DFT results

formula  symmetry  theory  result  experiment
matlockite-type SrFI  -  HSE  calculated energy band gap 5.5 eV  -
SiSn  P-6m2  PBE+D3(BJ)  heat of formation 0.2 eV/atom  -
IrS2  P42/mnm, no. 136  DFT-LDA  heat of formation -0.4 eV/atom  IrS2 (Pnma): formation enthalpy = -33 kcal/mol (298 K)
BaRu2P2  I4/mmm, no. 139  GGA-PBEsol  ρ_0 × λ (∥ c) 28.21 10⁻¹⁶ Ω m²  -